Simulation summary

compound  symmetry  case  functional  remark  calculated band gap [eV]  experimental value
NaCsGeCl6  F-43m, No. 216  -0.8% (110) biaxial strain  HSE06@PBE  -  2.8  -
sphalerite zinc selenide  -  -0.75% (110) biaxial strain  PBE  -  1.2  unstrained ZnSe (cubic, F-43m): band gap = 2.67 eV (300 K)
GaIn2Sb2As  P3m1, No. 156  -  HSE06  -  0.0  -
GeSb2Se4  R3m, No. 160  -  HSEsol  doubtful: the step to a band edge, which was taken from another method's bands, may not hold here  0.2  -
GaAlN2  P3m1, No. 156  -2% (0001) biaxial strain  PBE  -  2.6  -
Ti2GaAl  Pmm2, No. 25  uniaxial strain ε = -1.5% along [100]  WC  -  0.0  -
HZO  P2_1, No. 4  +3.6% (010) biaxial strain  optB88-vdW  -  3.8  -
alpha-lithium aluminate  R-3m, No. 166  -  WC  -  6.4  -
CeAsO  P4/nmm, No. 129  -  r2SCAN  -  0.0  -
SmAuGa3  I-4m2, No. 119  -  r2SCAN  -  0.0  -
Zn5Hg2SeTe6  Imm2, No. 44  in the unit cell of Cd5Hg2SeTe6  HSE06  -  0.7  -
TiWRuAl2  I4mm, No. 107  uniaxially strained by +2% along [100], zero transverse strain  PBEsol  -  0.0  -
ZrMoS5  I4mm  -  PBEsol  -  0.0  -
Cd3Zn3STe5  P3m1, No. 156  in the unit cell of Hg3Zn3STe5  PBEsol  -  0.4  -
Mn2PtNi5  P4/mmm, No. 123  -  rSCAN  -  0.0  -
Ta6AuAg  Pm-3, No. 200  -  PBEsol  -  0.0  -